Calculated properties

According to r²SCAN+U, CuInGaO4 (space group R3m) has a mean Cu spin moment together with the spin it induces in its surroundings of 1 Bohr magnetons.
At the r2SCAN meta-GGA level, Ba₂PtO₄ (space group I4₁/acd, tetragonal) shows a mean Ba Bader volume of 23.0 Å³, a mean Pt Bader volume of 12.5 Å³ and a mean O Bader volume of 12.9 Å³.
At the r²SCAN+rVV10 level, Cs₃GeTe₃ (space group C2/c, monoclinic) shows a G-modulus of 8.5 GPa, a modulus of elasticity in tension of 21.0 GPa, a Poisson's ratio ν of 0.24, a ρ of 4.65 g/cm3, a bulk modulus of elasticity of 13.0 GPa and an elastic anisotropy index Aᵁ of 0.41.
At the r2SCAN meta-GGA level, Sc₂Ir₃Ga₅ (space group Cmc2₁, orthorhombic) shows a theoretical Eg of 0.0 eV.
At the r²SCAN+rVV10 level, BaPbI₄ (space group C2/m, monoclinic) shows a theoretical lowest direct bandgap of 3.15 eV and a theoretical Eg^SOC of 2.39 eV.
According to r²SCAN+rVV10, NiCoSe₂ (space group P-4m2, tetragonal) has a ρλ along the worst axis of 102 ×10⁻¹⁶ Ω m² and a degree of spin polarization of the current of 6 %.
At the r²SCAN+rVV10 level, Sr₂LaInN (space group P4/mmm, tetragonal) shows a mean Sr Bader volume of 20.9 Å³, a mean La Bader volume of 26.3 Å³, a mean In Bader volume of 54.4 Å³ and a mean N Bader volume of 18.9 Å³.
According to r2SCAN meta-GGA, Ni₃Zn (space group I4/mmm, tetragonal) has a density of electronic states at εF of 0.78 per eV per atom.
At the r2SCAN meta-GGA level, Li₄GaRh₃O₈ (space group R-3m, rhombohedral) shows an average Bader charge of Li of 0.91 e, an average Bader charge of Ga of 1.93 e, an average Bader charge of Rh of 1.29 e and an average Bader charge of O of -1.18 e.
According to HSE06 hybrid DFT, C34H30N2NiO12 (space group P-1) has a theoretical lowest direct bandgap of 3.30 eV.
According to r2SCAN meta-GGA, BaPt₂In (space group P6₃/mmc, hexagonal) has a plasma frequency ωp of 4.53 eV, a square root of the mean-square Fermi velocity of 7.48 ×10⁵ m/s, a ρ·λ of 18.7 ×10⁻¹⁶ Ω m², a smallest intraband plasma frequency of 2.05 eV, a maximum plasma frequency of 5.36 eV and a resistivity–mean free path product along the best axis of 13.7 ×10⁻¹⁶ Ω m².
At the r²SCAN shifted to the HSE06 gap level, BaCO₃ (barium carbonate) (space group C2/c, monoclinic) shows a n(0) of 1.63, an electronic dielectric constant of 2.66, a RI at 589 nm of 1.64, a static electronic birefringence of 0.144, a birefringence Δn at 589 nm of 0.151 and a νd of 62. Experimentally, BaCO3 (aragonite type, Pnma) has a refractive index of 1.62 (average over the principal directions). Experimentally, BaCO3 (witherite, Pnma) has a size of the birefringence of 0.148 (single crystal, at 589 nm).
At the r2SCAN meta-GGA level, Y₂Pt₄GaAl₃ (space group P-4m2, tetragonal) shows a volume-normalized absorption cross section of a small nanosphere in water (400–700 nm) of 24 μm²/μm³ and a volume-normalized absorption cross section of a small nanosphere in water (700–1350 nm) of 5.1 μm²/μm³.
At the HSE06 hybrid DFT level, Ca2MnGaO5 (space group Ima2) shows a smallest principal electron effective mass of 0.24 m0, a DOS effective mass md* of the conduction band of 0.84 m0, an electron effective density of states (Nc) at 300 K of 1.9e+19 per cm³, a mh of 1.0 m0, a smallest eigenvalue of the hole effective mass tensor of 0.42 m0 and a maximum hole effective mass over all directions of 3.4 m0.
At the r2SCAN meta-GGA level, Sr2In (space group Pnma) shows an elastic constant C44 of 15.0 GPa, an elastic constant C55 of 6.7 GPa and an elastic constant C66 of 16.2 GPa.
According to r2SCAN meta-GGA, YZnAl2 (space group Cmcm) has a reflectance (λ = 450 nm) of 60 %, a reflectance (λ = 550 nm) of 58 %, a reflectance (λ = 633 nm) of 58 % and a reflectance (λ = 650 nm) of 58 %.
At the r2SCAN meta-GGA level, Y₃Si₂S₈Br (space group C2/c, monoclinic) shows an average Bader charge of Y of 2.08 e, an average Bader charge of Si of 2.73 e, an average Bader charge of S of -1.38 e and an average Bader charge of Br of -0.69 e.
According to r²SCAN+rVV10, Li₂CaIrCl₈ (space group P-1, triclinic) has a formation enthalpy of -1.7 eV atom⁻¹.
At the r²SCAN shifted to the HSE06 gap level, YCuS₂ (space group P-42₁m, tetragonal) shows an ordinary refractive index at 589 nm of 2.87 and a nc(589 nm) of 2.68.
According to r2SCAN meta-GGA, MgZr₆In (space group P4/mmm, tetragonal) has an average Bader charge of Mg of 1.42 e, an average Bader charge of Zr of 0.01 e and an average Bader charge of In of -1.50 e.
According to HSE06 hybrid DFT, Zn₂FeTa₂O₈ (space group C2/c, monoclinic) has a theoretical lowest direct bandgap of 3.19 eV and a theoretical Eg^SOC of 3.12 eV.
According to r²SCAN+rVV10, In2Zr3Te6 (space group C2/m) has a Vzz(In) of -2.38 ×10²¹ V/m², an In quadrupolar asymmetry parameter ηQ of 0.08, a magnitude of the In quadrupole coupling constant of 44.4 MHz and a position of the highest-frequency peak in the indium NQR spectrum of 7.40 MHz.
At the r²SCAN+rVV10 level, Cs₂TlSn₂Br₇ (space group I4/mmm, tetragonal) shows a cell volume per atom of 40 Å³/atom.
According to r2SCAN meta-GGA, SrAu₅Si₂ (space group Immm, orthorhombic) has a density of electronic states at εF of 0.29 per eV per atom.
At the r²SCAN+U level, SrNi₂F₆ (space group P-31m, trigonal) shows an effective density of states at the valence band edge at 300 K of 1.2e+21 per cm³, an E(VB) − E(VB−1) in the spin channel of the valence-band maximum of 0.00 eV and an absolute energy difference between the majority- and minority-spin VBMs of 0.06 eV.
At the r²SCAN+SOC level, AuSbO4 (space group Cmmm) shows a valence-band spin splitting of 0.00 meV, a valence-band spin-splitting strength αv of 0.00 eV Å, a spin splitting of the conduction band of 0.00 meV and a spin-splitting parameter α of the conduction band of 0.00 eV Å.
According to r²SCAN+rVV10, K₃AuO (potassium auride oxide) (space group Pm-3m, cubic) has an average Bader charge of K of 0.77 e, an average Bader charge of Au of -0.84 e and an average Bader charge of O of -1.48 e.
According to r²SCAN+U+rVV10, Ni(NH₂SO₃)₂·4H₂O (space group P-1, triclinic) has a μ_Ni of 1.72 Bohr magnetons.
According to r²SCAN shifted to the HSE06 gap, Ca₂EuSbO₆ (space group Pc, monoclinic) has a refractive index at 589 nm at 14° to the c axis of 1.88, a refractive index at 589 nm in a direction 48° from the a axis of 1.91 and a refractive index at 589 nm for light polarized along b of 1.93.
At the r2SCAN meta-GGA level, MgPt₆Zn₈ (space group R-3, rhombohedral) shows an ε′(633 nm) of -9.5 and an ε″(633 nm) of 11.
At the r²SCAN+U level, Ba₂Ni(BO₃)₂ (space group C2/m, monoclinic) shows a magnetic moment per atom of 0.0 μB per atom.
At the r2SCAN meta-GGA level, Sr₂Ag₄Zn₅ (space group Fmmm, orthorhombic) shows an elastic constant C44 of 21.3 GPa, an elastic constant C55 of 32.7 GPa and an elastic constant C66 of 25.3 GPa.